DFT results

harmonic transition-state theory on optB88-vdW//rev-vdW-DF2 run on reaction Ru(CH2CHCHCH2)(PhEt)* → Ru(PhEt)* + CH2CHCHCH2* on Ru(0001) precovered with 7.5 CO per nm², 1.59 nm² cell, PhEt: ethylbenzene (remark: the same calculation in rev-vdW-DF2 missed its lab check on clean surfaces' barriers; a lower path may have been missed; only an estimate, as no saddle converged; may be too fast, as any rise to the separated fragments isn't counted) finished: base-10 logarithm of the reaction probability per incident gas molecule at 300 °C, if not blocked by the layer = -0.1
harmonic transition-state theory on RPBE//rev-vdW-DF2 run on reaction Ir(cod)(Cp)* → Ir(cod)* + (Cp)* on Ir(111) precovered with 5.6 NH per nm², 1.61 nm² cell, cod: 1,5-cyclooctadiene (remark: the layer has a lower arrangement that the search missed; the search may have missed a lower arrangement of the layer; the saddle is mainly another motion than the bond's breaking; may be too fast, as any rise to the separated fragments isn't counted) finished: base-10 logarithm of the reaction probability per incident gas molecule at 300 °C, if not blocked by the layer = -29.4
harmonic transition-state theory on rev-vdW-DF2 run on dissociation of adsorbed N₂H₄ into 2 adsorbed NH₂ on Mo(110) with 7.1 preadsorbed CO per nm², 1.12 nm² cell (remark: this method missed its lab check on clean surfaces' barriers; any barrier to entering the layer is left out) finished: base-10 logarithm of the reaction probability per incident gas molecule at 300 °C, if not blocked by the layer = 0.0